Simulation summary

Cd<sub>3</sub>Mg<sub>5</sub>S<sub>4</sub>Se<sub>4</sub> (space group P3m1) by PBEsol → E<sub>form</sub> -1.04 eV atom⁻¹